With DFT-PBEsol, we obtain for magnesium tin nitride in P3m1, no. 156 a lowest optical phonon at the zone centre (negative if imaginary) of 126.3 cm⁻¹.
Calculations on WMoO₆ in P4/nmm, no. 129 with DFT-PBEsol yield a lowest optical phonon at the zone centre (negative if imaginary) of -452.9 cm⁻¹.
Calculations on tetragonal CuZr₂ with PET-OMAD-S (machine-learned potential) yield a lowest optical phonon at the zone centre (negative if imaginary) of 123.6 cm⁻¹.
Calculations on Mg₂AgCd in Fm3̄m, no. 225 (at 8 GPa) with WC yield a lowest optical phonon at the zone centre (negative if imaginary) of 108.9 cm⁻¹.
With EAM (force field), we obtain for PtCoPd₆ in R3̄m, no. 166 a lowest optical phonon at the zone centre (negative if imaginary) of 62.58 cm⁻¹.
With r²SCAN+D3(BJ), we obtain for antifluorite Li2Se in Fm-3m a lowest optical phonon at the zone centre (negative if imaginary) of 295.9 cm⁻¹.
Calculations on MgZn3O4 in P3m1 with AM05 yield a lowest optical phonon at the zone centre (negative if imaginary) of 69.61 cm⁻¹.
Calculations on antifluorite magnesium plumbide (-1.5% uniaxial strain along [001]) with PET-OMat-S (machine-learned potential) yield a lowest optical phonon at the zone centre (negative if imaginary) of 162.8 cm⁻¹.
Calculations on Li12Ga4SO11 in Amm2 with PET-OMat-S (machine-learned potential) yield a lowest optical phonon at the zone centre (negative if imaginary) of -69.66 cm⁻¹.
With PET-OMat-S (machine-learned potential), we obtain for Sb₄GaVO₁₀ in Cm, no. 8 a lowest optical phonon at the zone centre (negative if imaginary) of 41.56 cm⁻¹.
With MACE-MPA-0 (machine-learned potential), we obtain for Ba₂Au₃Sb₃O₈ in R32, no. 155 a lowest optical phonon at the zone centre (negative if imaginary) of -190.4 cm⁻¹.
With SevenNet-l3i5 (machine-learned potential), we obtain for TiReSi in P6̄2m, no. 189 (+3% uniaxial strain along [0001]) a lowest optical phonon at the zone centre (negative if imaginary) of 81.76 cm⁻¹.